Simulation summary

HfZr2STe5 (No. 8), (001) plane strained biaxially by +1%, remaining dimensions unchanged by HSE06+D3(BJ) -> theoretical band-gap energy 0.00 eV
Rb2SBr4 (I4/mmm), +3% shear strain between [100] and [001] by PBEsol0 -> theoretical band-gap energy 3.80 eV
YAuO2 (No. 194), uniaxial strain ε = +1.5% along [11-20] by HSE06@PBE -> theoretical band-gap energy 3.33 eV
C4H8N12O6 (P21/c) by rVV10 -> theoretical band-gap energy 1.91 eV
C10Cl4N4S4 (No. 14) by HSE03 -> theoretical band-gap energy 2.23 eV
AsSe2 (C2/m) by HSE06+D3 -> theoretical band-gap energy 1.16 eV
SrLi2Cu (No. 63) by HSE06 hybrid DFT -> theoretical band-gap energy 0.00 eV
Hf2Zr4RuSn2 (No. 38) by r2SCAN meta-GGA -> theoretical band-gap energy 0.00 eV
PbScAuSe3 (No. 11), lattice parameters set to BaScAuSe3 values by MS1 -> theoretical band-gap energy 0.00 eV
In2ScAlO6 (No. 12) by CAM-B3LYP -> theoretical band-gap energy 6.39 eV
TaVAu4Ni2 (No. 21) by HSEsol -> theoretical band-gap energy 0.00 eV
LaAu2AlO4 (No. 12) by GW (G₀W₀@r2SCAN) -> theoretical band-gap energy 2.33 eV